{"formula": "Nb₂CN", "sg": "P3̄m1", "xc": "DFT (r2SCAN)", "density of states within about 0.4 eV of the Fermi level [states/eV per atom]": 0.376}
{"formula": "LiSe₂", "sg": "Pa3̄", "xc": "hybrid DFT (HSE06)", "density of states within about 0.4 eV of the Fermi level [states/eV per atom]": 0.687}